Calculated properties

Compound  Space group  Case  Method  Remark  E_f [eV]
HfZrS2Te2  -  V_Te[0] center (next to 2 Hf and 1 Zr) in a sheet, 36-atom cell, from the pure elements  AM05  doubtful: it includes the strain energy of another functional's geometry  2.08
orthorhombic RuAg2Zn5  No. 69  V_Ag[0] center, 32-atom cell, from the pure elements  r2SCAN-L  doubtful: it includes the strain energy of another functional's geometry  0.24
zinc blende InSb  No. 216  V_In[0] center, 32-atom cell, Sb-rich  PBEsol  -  2.17
NaAcFeH6  P3m1  neutral H interstitial, 27-atom cell, from the pure elements  rSCAN  doubtful: it includes the strain energy of another functional's geometry  0.91